| Formula | Case | Functional | Remark | Out-of-plane strain in the film's middle (relative to the bulk at the same in-plane lattice) [%] | Mean out-of-plane polar cation-anion offset in the bulk [Å] |
|---|---|---|---|---|---|
| SrMoO₃/t-BaTiO₃ (P4mm)/SrMoO₃ (001) junction with MoO₂-terminated electrodes at zero bias (short circuit) | film: 17 cation layers, termination: BaO, electrodes: SrMoO₃ (cubic perovskite) strained to the film, model: abrupt single-domain | r2SCAN+rVV10 | not checked against measurements | -0.8 | 0.14 |
| SrVO₃/t-BaTiO₃ (P4mm)/SrVO₃ (001) junction with SrO-terminated electrodes at zero bias (short circuit) | film: 17 cation layers, termination: TiO₂, electrodes: SrVO₃ (cubic perovskite) strained to the film, model: abrupt single-domain | r2SCAN+rVV10 | not checked against measurements | -0.8 | 0.14 |
| short-circuited Ru/wz-ZnO/Ru heterostructure with all layers (0001)-oriented | 8 cation planes thick, hcp Ru strained to fit the film, abrupt single-domain model | r2SCAN+rVV10 | not checked against measurements | 0.2 | 0.63 |
| SrRuO₃/t-BaTiO₃ (P4mm)/SrRuO₃ (001) junction with RuO₂-terminated electrodes at zero bias (short circuit) | 17 cation planes thick, ending in BaO, cubic perovskite SrRuO3 strained to fit the film, abrupt single-domain model, with Pb in place of all the outermost cations at its top interface, polarized away from the top interface | r2SCAN+rVV10 | not checked against measurements | -0.8 | 0.14 |